Computed values

* Sn3SrCl8 [Pm-3m]: r2SCAN+rVV10 ⟨q_Bader⟩(Sr) 1.64 e, ⟨q_Bader⟩(Sn) 1.40 e, ⟨q_Bader⟩(Cl) -0.73 e
* GaCuNb [Amm2]: r2SCAN ⟨q_Bader⟩(Nb) 0.75 e, ⟨q_Bader⟩(Cu) -0.46 e, ⟨q_Bader⟩(Ga) -0.30 e
* GaNi3La [Imma]: r2SCAN ⟨q_Bader⟩(La) 1.50 e, ⟨q_Bader⟩(Ni) -0.47 e, ⟨q_Bader⟩(Ga) -0.08 e
* TlKGeTe2S [C2/m]: r2SCAN+rVV10 ⟨q_Bader⟩(K) 0.82 e, ⟨q_Bader⟩(Tl) 0.46 e, ⟨q_Bader⟩(Ge) 0.86 e, ⟨q_Bader⟩(Te) -0.62 e, ⟨q_Bader⟩(S) -0.90 e
* Al3ZnCu12 [P4/mmm]: r2SCAN ⟨q_Bader⟩(Cu) -0.42 e, ⟨q_Bader⟩(Zn) 0.22 e, ⟨q_Bader⟩(Al) 1.61 e
* C21H10BrClMnNO4 [P-1]: r2SCAN+rVV10 ⟨q_Bader⟩(Cl) -0.24 e
* SrCa2PuTe4 [P2/m]: r2SCAN+rVV10 ⟨q_Bader⟩(Sr) 1.45 e, ⟨q_Bader⟩(Ca) 1.46 e, ⟨q_Bader⟩(Pu) 1.40 e, ⟨q_Bader⟩(Te) -1.45 e
* Mn3ScP2 [C2/m]: r2SCAN ⟨q_Bader⟩(Sc) 1.60 e, ⟨q_Bader⟩(Mn) 0.39 e, ⟨q_Bader⟩(P) -1.38 e
* GaScO3 [Pnma]: r2SCAN ⟨q_Bader⟩(Sc) 2.11 e, ⟨q_Bader⟩(Ga) 2.00 e, ⟨q_Bader⟩(O) -1.37 e
* Ga2Ir3Mn [Cmmm]: r2SCAN ⟨q_Bader⟩(Mn) 0.99 e, ⟨q_Bader⟩(Ir) -0.91 e, ⟨q_Bader⟩(Ga) 0.87 e
* C16H16N2OS [P-1]: r2SCAN+rVV10 ⟨q_Bader⟩(C) 0.14 e, ⟨q_Bader⟩(H) 0.10 e, ⟨q_Bader⟩(O) -1.22 e, ⟨q_Bader⟩(N) -1.32 e, ⟨q_Bader⟩(S) -0.03 e
* Zr5Al3 [P63/mcm]: r2SCAN ⟨q_Bader⟩(Zr) 0.85 e, ⟨q_Bader⟩(Al) -1.41 e
* Al3Y6O [Cmc2_1]: r2SCAN ⟨q_Bader⟩(Y) 1.24 e, ⟨q_Bader⟩(Al) -1.98 e, ⟨q_Bader⟩(O) -1.51 e
* Y2Cu2Bi [P4/mbm]: r2SCAN ⟨q_Bader⟩(Y) 1.60 e, ⟨q_Bader⟩(Cu) -1.08 e, ⟨q_Bader⟩(Bi) -1.04 e
* IrMnCeSi2 [I-4m2]: r2SCAN ⟨q_Bader⟩(Ce) 1.50 e, ⟨q_Bader⟩(Mn) 0.55 e, ⟨q_Bader⟩(Ir) -1.65 e, ⟨q_Bader⟩(Si) -0.20 e
* vanadium tetrafluoride [Pnnm]: r2SCAN+U+rVV10 ⟨q_Bader⟩(V) 2.43 e, ⟨q_Bader⟩(F) -0.61 e
* Sm3Si2O6Cl5 [C2/m]: r2SCAN ⟨q_Bader⟩(Sm) 2.24 e, ⟨q_Bader⟩(Si) 3.34 e, ⟨q_Bader⟩(O) -1.61 e, ⟨q_Bader⟩(Cl) -0.75 e
* Pd2AgRb3F9 [P-3m1]: r2SCAN ⟨q_Bader⟩(Rb) 0.91 e, ⟨q_Bader⟩(Ag) 1.07 e, ⟨q_Bader⟩(Pd) 1.34 e, ⟨q_Bader⟩(F) -0.72 e
* NiMgLa [Pmma]: r2SCAN ⟨q_Bader⟩(La) 1.08 e, ⟨q_Bader⟩(Mg) 1.00 e, ⟨q_Bader⟩(Ni) -2.08 e
* In3Mg2La [P6_3/mmc]: r2SCAN ⟨q_Bader⟩(La) 1.26 e, ⟨q_Bader⟩(Mg) 1.33 e, ⟨q_Bader⟩(In) -1.31 e
* cobalt trifluoride [I4/mcm]: r2SCAN+U ⟨q_Bader⟩(Co) 2.05 e, ⟨q_Bader⟩(F) -0.68 e
* Y2LaCaSb4 [P2/m]: r2SCAN+rVV10 ⟨q_Bader⟩(Ca) 1.42 e, ⟨q_Bader⟩(La) 1.59 e, ⟨q_Bader⟩(Y) 1.73 e, ⟨q_Bader⟩(Sb) -1.62 e
* Ca(OH)F [Pmn21]: r2SCAN ⟨q_Bader⟩(Ca) 1.65 e, ⟨q_Bader⟩(O) -1.37 e, ⟨q_Bader⟩(H) 0.58 e, ⟨q_Bader⟩(F) -0.85 e
* Ti7MnSr6Ba2O22 [Cmm2]: r2SCAN+U ⟨q_Bader⟩(Ba) 1.54 e, ⟨q_Bader⟩(Sr) 1.61 e, ⟨q_Bader⟩(Mn) 1.23 e, ⟨q_Bader⟩(Ti) 2.24 e, ⟨q_Bader⟩(O) -1.35 e
* Au2Cu5 [C2/m]: r2SCAN ⟨q_Bader⟩(Cu) 0.22 e, ⟨q_Bader⟩(Au) -0.54 e
* Sc4ZrCo [P4/mmm]: r2SCAN ⟨q_Bader⟩(Sc) 0.98 e, ⟨q_Bader⟩(Zr) -1.62 e, ⟨q_Bader⟩(Co) -2.29 e
* Sc7Zr [Pmm2]: r2SCAN ⟨q_Bader⟩(Zr) -2.51 e
* NiP2O7 [R-3]: r2SCAN+U ⟨q_Bader⟩(Ni) 1.71 e, ⟨q_Bader⟩(P) 3.89 e, ⟨q_Bader⟩(O) -1.36 e
* D88 Zr5Si3: r2SCAN ⟨q_Bader⟩(Zr) 1.17 e, ⟨q_Bader⟩(Si) -1.95 e
* NiTi3Hf3Sb2 [P-62m]: r2SCAN ⟨q_Bader⟩(Hf) 1.01 e, ⟨q_Bader⟩(Ti) 1.01 e, ⟨q_Bader⟩(Ni) -2.25 e, ⟨q_Bader⟩(Sb) -1.91 e
* C18H14N2 [P2_1]: r2SCAN+rVV10 ⟨q_Bader⟩(C) 0.08 e, ⟨q_Bader⟩(H) 0.08 e, ⟨q_Bader⟩(N) -1.30 e
* lanthanum metaphosphate [C222_1]: r2SCAN ⟨q_Bader⟩(La) 2.38 e, ⟨q_Bader⟩(P) 3.89 e, ⟨q_Bader⟩(O) -1.56 e